DFT results

formula; symmetry; functional; remark; result
ScZr₂; C2/c, No. 15; r2SCAN meta-GGA; -; "mean Bader atomic volume of scandium 14.3 Å3; mean Bader atomic volume of zirconium 28.4 Å3"
AgCu₄Y₅; P4/mmm, No. 123; r2SCAN meta-GGA; -; "hyperbolic window width 0.00 eV; average interband ε₂ between 800 and 2500 nm 30"
Br₈PuTl₂U; P2/m, No. 10; r2SCAN+U; -; total magnetic moment per atom 0.7 μB per atom
AuS₂Sb₂; P2₁/m, No. 11; r2SCAN+rVV10; metallic, and in good metals electrons carry most of the heat; "K/μ 2.32; longitudinal elastic wave velocity (vl) 2.25 km/s; vt 1.18 km/s; vm 1.32 km/s; ΘD 132 K; amorphous limit of the lattice thermal conductivity 0.29 W m-1 K-1"